Simulation summary

Q: What does HSE06 give for InB₃As₂Sb₂ in #115 (at the lattice parameters of InB₃P₂Sb₂)?
A: The wavenumber of the lowest-lying optical phonon at the Brillouin zone centre (negative if imaginary) is 53.89 cm^-1.

Task: estimate the PBEsol result for YInN₂ in #156.
Answer: wavenumber of the lowest-lying optical phonon at the Brillouin zone centre (negative if imaginary) 103.6 cm^-1